C$_8$H$_7$N$_3$O$_3$S (P$\bar{1}$) was studied in r2SCAN+rVV10, where its energy separation between the two highest valence bands equals 0.07 eV.

Within DFT (r2SCAN), FeCo4Al5 (P4/mmm) is found to have an ω$_p$ of 3.38 eV, a r.m.s. Fermi speed of 5.07 ×10⁵ m/s, a product of electrical resistivity ρ and carrier mean free path λ of 22.9 ×10⁻¹⁶ Ω m², an ω$_p$,min of 3.25 eV, a maximum plasma frequency of 3.44 eV and a ρ$_{0λ}$ along the best axis of 21.8 ×10⁻¹⁶ Ω m².